With r2SCAN+rVV10, we obtain for atomic Cl adsorbed on α-quartz SiO2(10-10) with 7.6 vicinal silanols per nm² (adsorbate loading of 0.76 per nm²) a net Bader charge on the adsorbate of -0.14 e, a vacuum level shift on adsorption of 0.14 eV and a magnitude of the adsorbate's Hirshfeld spin moment of 0.76 μB.
Calculations on the reaction [C2H3O2]* + Mo(cht)(CO)3 → [C2H3O2]Mo(cht)(CO)2* + CO (Mo(cht)(CO)3 = tricarbonyl(cycloheptatriene)molybdenum) at a full inhibitor layer of acetic acid (bound by AcOH + NH2* → C2H3O2* + NH3; 4.3 per nm²) on amorphous Si₃N₄ with 4.3×10¹⁴ cm⁻² NH₂ and 4.3×10¹⁴ cm⁻² NH (surface cell area 1.16 nm², p = 10 Pa) with transition-state theory on HSE06-D3(BJ)//r2SCAN+rVV10 (remark: not checked against measurements; an unconfirmed saddle; its edge-sharing tetrahedra may be unusually reactive; one patch of a glass that a learned potential made; the slab has a lower form; with estimated vibrations) yield a Arrhenius activation energy of the reaction from the adsorbed state (250 °C) of 1.86 eV, a log10 of the rate constant of the reaction from the adsorbed state in s⁻¹ (250 °C) of -4.9, a log10 of the reverse rate constant in s⁻¹ (250 °C) of 8.3 and a log10 of the reaction probability per collision (250 °C) of -15.4.
Calculations on the reaction BH3(g) → BH2* + H* (dissociative adsorption) at the two atoms of one dimer (bare Si and bare Si) on clean strained Si(001)-(2×1), ε_∥ = +1.5% (in-plane supercell area 2.44 nm²) with r2SCAN+rVV10 yield a length of the new B-Si bond in the product of 1.95 Å and a length of the new H-Si bond in the product of 1.50 Å.
With LAK on r2SCAN geometries, we obtain for an H atom (neighbours Ga at 1.54 Å (which has 3 O), In at 2.32 Å (6 O); nearest O at 2.41 and 2.46 Å) at interstitial H (charge -1; as H on metal; nearest metals Ga at 1.5 Å, In at 2.3 Å, In at 2.9 Å, In at 3.1 Å and In at 3.3 Å) in amorphous multicomponent oxide with In, Ga and Zn cations in a mole ratio of 2:1:1 (remark: such values missed their lab check, which had only other elements; a learned potential made the glass; usually not the lowest form at this charge; includes a lasting rearrangement of the glass) a quadrupole coupling C_Q of ²H of 0.087 MHz and a field-gradient asymmetry η of 0.17.